formula; space group; system; method; remark; result; expt.
Al3BP4; P-43m; -; r²SCAN; -; "modulus of elasticity in shear 65 GPa; Young modulus 160 GPa"; -
O₇Sb₃V; P1̄; (112) face; GGA-PBEsol; perhaps lowered by a distortion; E_surf 0.34 J m⁻²; -
Cd₂S₄Si; I4̄2m; -; phonons at Γ and the response to a field (r2SCAN); -; "static dielectric constant used in AMSET 8.6; effective polar optical phonon energy ħω_po 26 meV"; -
Mg₄Te₅Zn; R3m; -; DD-r2SCANH with spin-orbit coupling; -; smallest vertical gap relative to the band gap Eg, both from DD-r2SCANH 0.00 eV; -
laffittite (AgAsHgS₃); -; -; r2SCAN+rVV10; -; "crystallographic density Dx 6.05 g/cm3; energy above the convex hull of competing phases 2 meV per atom; cohesive energy Ec 2.90 eV per atom"; density = 6.15 g/cm³ (laffittite, calculated from lattice parameters, X-ray)
AsCd₂Ge₂P₃; C2; (311̄) face; r²SCAN; -; E_surf 0.76 J m⁻²; -
wurtzite aluminium nitride; P6₃mc; -; HSE; -; calculated direct gap Eg^dir 5.60 eV; band gap = 6.1 eV (direct)
Ag₂HgS₂Se₂Si; C2; -; an optimally tuned hybrid with spin-orbit coupling; -; calculated bandgap 1.56 eV; -
RbCu3Se2; C2/m; -; HSE; -; calculated bandgap 1.10 eV; -
Ag2WSe4; I-42m; -; TASK; -; calculated difference between the minimum direct gap and the fundamental gap with the TASK functional 0.25 eV; -
chalcopyrite zinc silicon diarsenide; I4̄2d; -; HSE; -; "calculated direct gap Eg^dir 1.79 eV; crystallographic density Dx 4.66 g/cm3; energy above the convex hull of competing phases -92 meV per atom"; smallest direct gap = 2.12 eV (300 K, reflectance spectra), density = 4.7 g/cm³ (chalcopyrite)
BaIn₄Se₇; Pmn2₁; -; derived from AMSET without the carriers' screening of phonons (r2SCAN's bands fitted to HSE06's, with spin-orbit coupling), and from the phonons' Boltzmann equation (r2SCAN+rVV10); -; n-type zT_max at 900 K with κ_lat extrapolated from 300 K 0.7; -
Ca₂Na₂Nb₅O₁₆Rb; P4/mmm; -; MPB, on r2SCAN with the gap of HSE06; -; shortest wavelength with anomalous dispersion in a waveguide 685 nm; -
ScTe₈Zr₄; R3̄m; -; G0W0 from r2SCAN; -; "Fermi-level band narrowing in r2SCAN-based single-shot GW -2 %; G0W0 occupied bandwidth (r2SCAN starting point) 6.25 eV; Z(EF) from r2SCAN-based G0W0 0.666"; -
CsErO₂; P6₃/mmc; -; a model fitted to full electron-phonon transport (PBEsol, on bands fitted to HSE06's); -; highest direction-averaged electron power factor (PF), modelled by a fit to full matrix elements 6.2 μW/(cm K²); -
HfN₅Zr₄; I4/m; -; Ziman's formula (on r2SCAN's electron-phonon coupling, with PBEsol's spin-orbit correction); -; phonon-limited temperature coefficient of resistivity α (300 K) 0.419 % per K; -